{"formula": "nitrogen-decorated oxygen vacancy close to the a-Al₂O₃/bixbyite-In₂O₃(001) interface", "case": "site in bixbyite In₂O₃, depth 0.0 Å, origin at interface 1", "xc": "DFT-r2SCAN", "remark": "one site in one model; includes a wider rearrangement of the stack; the same calculation in HSE06 missed its lab check", "ε(+3/+2) relative to the valence band maximum of bixbyite In₂O₃ [eV]": 0.76, "ε(+3/0) relative to the valence band maximum of bixbyite In₂O₃ [eV]": 0.71, "ε(+2/0) relative to the valence band maximum of bixbyite In₂O₃ [eV]": 0.68}